First-principles data

Calculations on lanthanum interstitial at the 90° Shockley partial in silicon (#227) (Burgers vector 1/6⟨112⟩, line along ⟨110⟩, glide plane (111), core structure: glide set, with the double-period reconstruction, one defect per 15.4 Å of line) with dielectric-dependent r²SCAN hybrid on r²SCAN geometries (remark: the same calculation in r2SCAN missed its lab check) yield a binding energy to the dislocation (positive if they attract, charge +1) of 2.94 eV. Calculations on F interstitial at the 1/2⟨111⟩ screw dislocation in tungsten (#229) (b = 1/2⟨111⟩, line direction ⟨111⟩, defect spacing of 8.2 Å along the line) with r²SCAN on PBEsol geometries (remark: this method missed its lab check) yield a binding energy to the dislocation (positive if they attract) of 1.52 eV. With dielectric-dependent r²SCAN hybrid on r²SCAN geometries, we obtain for interstitial Si at the C core of the basal 30° Shockley partial in SiC (P63mc) (4H polytype, Burgers vector 1/3⟨1-100⟩, line along ⟨11-20⟩, glide plane (0001), core structure: glide set, with its core atoms paired along the line, one defect per 12.3 Å of line) (remark: the same calculation in r2SCAN missed its lab check in Si; the core shifts or is rebuilt, so it depends on the defects' spacing) a binding energy to the dislocation (positive if they attract, Fermi level at mid-gap, charge 0 at the core and +2 in the bulk) of 6.33 eV. With HSE06 on r²SCAN geometries, we obtain for Mg_Ga at the Ga core of the 30° Shockley partial dislocation in gallium(III) arsenide (#216) (Burgers vector 1/6⟨112⟩, line along ⟨110⟩, glide plane (111), core structure: glide set, with its core atoms paired along the line, one defect per 16.0 Å of line) (remark: the same calculation in r2SCAN missed its lab check in Si; includes the potential of a charged line, which depends on the cell) a binding energy to the dislocation (positive if they attract, Fermi level 0.42 eV above the valence band) of 0.72 eV and a binding energy to the dislocation (positive if they attract, Fermi level 1.27 eV above the valence band) of 0.22 eV. With dielectric-dependent r²SCAN hybrid on r²SCAN geometries, we obtain for Al dopant on the Ge lattice site at the Shockley partial with 30° between its line and Burgers vector in germanium (#227) (Burgers vector 1/6⟨112⟩, line along ⟨110⟩, glide plane (111), core structure: glide set, with its core atoms paired along the line, one defect per 16.1 Å of line) (remark: the same calculation in r2SCAN missed its lab check in Si; an electronic state is unsure) a binding energy to the dislocation (positive if they attract, charge -1) of 0.23 eV. With dielectric-dependent r²SCAN hybrid on r²SCAN geometries, we obtain for interstitial H at the threading mixed (a+c) dislocation in gallium(III) nitride (#186) (Burgers vector b = 1/3⟨11-23⟩, ξ ∥ [0001], glide plane (1-100), most stable core structure found, defect spacing of 10.4 Å along the dislocation line) (remark: the same calculation in r2SCAN missed its lab check in Si; may not be converged with the cell's size) a binding energy to the dislocation (positive if they attract, charge +1) of 2.51 eV. Calculations on argon replacing copper at the pure edge (1/2)⟨110⟩ dislocation in copper (#225) (b = 1/2⟨110⟩, line direction ⟨112⟩, slip plane (111), defect spacing of 8.7 Å along the line) with RPBE on PBEsol geometries (remark: the same calculation in r2SCAN missed its lab check) yield a binding energy to the dislocation (positive if they attract) of 0.78 eV. Calculations on Zn substituting for Ru at the basal ⟨a⟩ edge dislocation in ruthenium metal (#194) (b = 1/3⟨11-20⟩, ξ ∥ ⟨1-100⟩, gliding on (0001), periodic images of the defect 9.3 Å apart along the line) with DFT-PBEsol (remark: the same calculation in r2SCAN missed its lab check in other metals) yield a binding energy to the dislocation (positive if they attract) of 1.09 eV. With RPBE on PBEsol geometries, we obtain for copper replacing aluminum at the pure edge (1/2)⟨110⟩ dislocation in aluminum (#225) (b = 1/2⟨110⟩, line direction ⟨112⟩, slip plane (111), defect spacing of 9.8 Å along the line) (remark: the same calculation in r2SCAN missed its lab check) a binding energy to the dislocation (positive if they attract) of 0.17 eV. Calculations on interstitial B at the 1/2⟨110⟩ 60° dislocation in Ir (Fm-3m) (Burgers vector 1/2⟨110⟩, line along ⟨110⟩, glide plane (111), one defect per 8.1 Å of line) with RPBE on PBEsol geometries (remark: the same calculation in r2SCAN missed its lab check in other metals) yield a binding energy to the dislocation (positive if they attract) of 1.15 eV. With r²SCAN on PBEsol geometries, we obtain for Mo-site Sb impurity at the mixed dislocation (b = 1/2⟨111⟩, character angle 71°) in molybdenum (#229) (b = 1/2⟨111⟩, line direction ⟨111⟩, slip plane (110), defect spacing of 8.1 Å along the line) (remark: this method missed its lab check in other metals) a binding energy to the dislocation (positive if they attract) of 1.00 eV. Calculations on substitutional Si on the Al site at a pure-screw threading dislocation (b = c) in aluminum nitride (#186) (b = [0001], line direction [0001], lowest-energy core found, one defect every 10.0 Å along the line) with dielectric-dependent r²SCAN hybrid on r²SCAN geometries (remark: the same calculation in r2SCAN missed its lab check in Si) yield a binding energy to the dislocation (positive if they attract, charge +1) of 0.77 eV.